Calculated properties

| Crystal | Symmetry | Case | Theory | Remark | Result |
|---|---|---|---|---|---|
| Hf_Se in free-standing monolayer 2H-WSe2 | - | - | rev-vdW-DF2 | such values missed their lab check | (0/+) defect level above the top of the valence band -0.04 eV; (0/+) defect level below the bottom of the conduction band 1.64 eV; Fermi-level position of the +1/0 charge-state transition, with the vacuum level as zero -5.36 eV |
| baddeleyite-type HfO2 | - | interstitial B (B_i), net spin 1 μB at charge +2 and 0 μB at charge +1, in a metastable form at charge +1 | r2SCAN meta-GGA | one charge is never the lowest (negative U); this method missed its lab check | (+/2+) defect level above the top of the valence band 2.93 eV; (+/2+) defect level below the bottom of the conduction band 1.65 eV |
| InGaZnO4 | P2/m, no. 10 | Sn–Li complex (Sn_In–Li_Zn), with its cations ordered, in its lowest form at each charge | HSEsol | the pair may not be bound; not checked against measurements | (0/+) defect level above the top of the valence band 0.12 eV; d(ET − EV)/dp, +1/0 level -19 meV/GPa; pressure coefficient of EC − ε(+1/0) 41 meV/GPa |
| Ta on Mo's site beside a vacancy of Se in free-standing monolayer 2H-MoSe2 | - | - | rev-vdW-DF2 | such values missed their lab check | (-/0) defect level above the top of the valence band 0.40 eV; (-/0) defect level below the bottom of the conduction band 1.09 eV; Fermi-level position of the 0/-1 charge-state transition, with the vacuum level as zero -5.13 eV; (2-/-) defect level above the top of the valence band 2.24 eV; (2-/-) defect level below the bottom of the conduction band -0.74 eV; Fermi-level position of the -1/-2 charge-state transition, with the vacuum level as zero -3.30 eV |